CoAl(110) slab with Al/Co termination and a NH adsorbate layer, 0.91 nm² of surface per periodic cell
functional: rev-vdW-DF2
remark: not checked against measurements
average formation energy per adsorbate with respect to NH3 and H2 gases, 1.1 adsorbates/nm²: -0.51 eV
average formation energy per adsorbate with respect to NH3 and H2 gases, 4.4 adsorbates/nm²: -0.56 eV
average formation energy per adsorbate with respect to NH3 and H2 gases, 6.6 adsorbates/nm²: -0.51 eV
average formation energy per adsorbate with respect to NH3 and H2 gases, 8.8 adsorbates/nm²: -0.41 eV
average formation energy per adsorbate with respect to NH3 and H2 gases, 14.3 adsorbates/nm²: 0.18 eV

an adlayer of atomic F on Si-terminated IrSi(011) (axes b < a < c), 1.57 nm² cell
functional: optB88-vdW//rev-vdW-DF2
remark: not checked against measurements; the surface itself rearranges
average formation energy per adsorbate at a coverage of 5.7 nm⁻², relative to gas-phase F2: -4.17 eV
average formation energy per adsorbate at a coverage of 6.4 nm⁻², relative to gas-phase F2: -4.09 eV

RhAl(110) slab with Al/Rh termination and a C2H5 adsorbate layer, 1.01 nm² of surface per periodic cell
functional: rev-vdW-DF2
remark: not checked against measurements; a forced packing, past saturation
average formation energy per adsorbate with respect to CH4 and H2 gases, 9.9 adsorbates/nm²: 2.28 eV

an adlayer of MoCp on Si-terminated Mo3Si(110), 2.03 nm² cell
functional: r2SCAN+rVV10//rev-vdW-DF2
remark: not checked against measurements; lies above a mixture of thinner and denser layers in rev-vdW-DF2
average formation energy per adsorbate at a coverage of 2.5 nm⁻², relative to bulk Mo and gas-phase CH4 and H2: 5.18 eV

an adlayer of CH3O on Si-terminated tetragonal MoSi2(112), 1.24 nm² cell
functional: optB88-vdW//rev-vdW-DF2
remark: not checked against measurements; the surface itself rearranges
adlayer energy of formation normalized per adsorbate, 6.5 adsorbates per nm², reference gases CH4, H2O and H2: -0.25 eV
adlayer energy of formation normalized per adsorbate, 7.3 adsorbates per nm², reference gases CH4, H2O and H2: -0.18 eV
adlayer energy of formation normalized per adsorbate, 9.7 adsorbates per nm², reference gases CH4, H2O and H2: 0.04 eV

(CH3)3CN* on Mo(111), 1.2 nm² of surface per periodic cell
functional: RPBE//rev-vdW-DF2
remark: not checked against measurements
adlayer energy of formation normalized per adsorbate, 0.8 adsorbates per nm², reference gases CH4, NH3 and H2: 3.45 eV
adlayer energy of formation normalized per adsorbate, 1.7 adsorbates per nm², reference gases CH4, NH3 and H2: 3.23 eV
adlayer energy of formation normalized per adsorbate, 2.5 adsorbates per nm², reference gases CH4, NH3 and H2: 3.58 eV
adlayer energy of formation normalized per adsorbate, 3.3 adsorbates per nm², reference gases CH4, NH3 and H2: 3.65 eV
adlayer energy of formation normalized per adsorbate, 4.2 adsorbates per nm², reference gases CH4, NH3 and H2: 4.16 eV

NH* on Si-terminated PtSi(011) (axis setting b < a < c), 1.58 nm² of surface per periodic cell
functional: optB88-vdW//rev-vdW-DF2
remark: not checked against measurements; the surface itself rearranges; may be far too high, as forms that rebuild the surface were set aside
average formation energy per adsorbate with respect to NH3 and H2 gases, 10.1 adsorbates/nm²: 0.13 eV
average formation energy per adsorbate with respect to NH3 and H2 gases, 13.3 adsorbates/nm²: 0.36 eV

CH3O adlayer on Si-terminated Mo5Si3(110), 1.01 nm² of surface per periodic cell
functional: optB88-vdW//rev-vdW-DF2
remark: not checked against measurements; the surface itself rearranges; at best metastable in rev-vdW-DF2; may be far too high, as forms that rebuild the surface were set aside
adlayer energy of formation normalized per adsorbate, 13.9 adsorbates per nm², reference gases CH4, H2O and H2: 1.09 eV

an adlayer of BH on Ir(211), 1.09 nm² cell
functional: optB88-vdW//rev-vdW-DF2
average formation energy per adsorbate with respect to BH3 and H2 gases, 0.9 adsorbates/nm²: -2.33 eV
average formation energy per adsorbate with respect to BH3 and H2 gases, 5.5 adsorbates/nm²: -2.16 eV
average formation energy per adsorbate with respect to BH3 and H2 gases, 9.1 adsorbates/nm²: -2.01 eV
average formation energy per adsorbate with respect to BH3 and H2 gases, 11.0 adsorbates/nm²: -1.96 eV
average formation energy per adsorbate with respect to BH3 and H2 gases, 16.4 adsorbates/nm²: -1.79 eV
average formation energy per adsorbate with respect to BH3 and H2 gases, 18.3 adsorbates/nm²: -1.68 eV

an adlayer of Cp on Si-terminated MnP-type RhSi(011) (axes b < a < c), 1.58 nm² cell
functional: optB88-vdW//rev-vdW-DF2
remark: not checked against measurements; a forced packing, past saturation
average formation energy per adsorbate with respect to CH4 and H2 gases, 5.7 adsorbates/nm²: 5.88 eV

an adlayer of NH on Al-terminated Al3Ta(110), 1.4 nm² cell
functional: RPBE//rev-vdW-DF2
remark: not checked against measurements
average formation energy per adsorbate with respect to NH3 and H2 gases, 0.7 adsorbates/nm²: -0.43 eV
average formation energy per adsorbate with respect to NH3 and H2 gases, 2.2 adsorbates/nm²: -0.43 eV
average formation energy per adsorbate with respect to NH3 and H2 gases, 4.3 adsorbates/nm²: -0.32 eV

acac-covered Ru(10-11), 1.59 nm² cell, acac: acetylacetonate
functional: RPBE//rev-vdW-DF2
remark: not checked against measurements
adlayer energy of formation normalized per adsorbate, 0.6 adsorbates per nm², reference gases CH4, H2O and H2: 5.69 eV
adlayer energy of formation normalized per adsorbate, 1.3 adsorbates per nm², reference gases CH4, H2O and H2: 5.74 eV
adlayer energy of formation normalized per adsorbate, 1.9 adsorbates per nm², reference gases CH4, H2O and H2: 5.79 eV
adlayer energy of formation normalized per adsorbate, 2.5 adsorbates per nm², reference gases CH4, H2O and H2: 6.17 eV
adlayer energy of formation normalized per adsorbate, 3.2 adsorbates per nm², reference gases CH4, H2O and H2: 6.34 eV
adlayer energy of formation normalized per adsorbate, 3.8 adsorbates per nm², reference gases CH4, H2O and H2: 6.84 eV